Simulation summary

We ran optB88-vdW//rev-vdW-DF2 on Ru(MeCp)2 adsorbed on Ru(0001) precovered with 1.3 (MeCp) per nm² (1.59 nm² cell) (remark: the same calculation in rev-vdW-DF2 missed its lab check on clean surfaces) and found that its energy of adsorption (negative = exothermic) is -1.03 eV and its E_ads − E_ads(clean surface), positive if weaker is 0.24 eV.

We ran rev-vdW-DF2 on adsorbed MoOF4 on Mo(110) with preadsorbed B at 23.2 atoms/nm² (surface cell area 1.12 nm²) (remark: this method missed its lab check on clean surfaces) and found that its energy of adsorption (negative = exothermic) is -0.58 eV.